- zinc-blende ZnSe (F-43m), Ga on Zn's site, charge +1: PBEsol on-site force constant of Ga (in any direction) 9.1 eV/Å²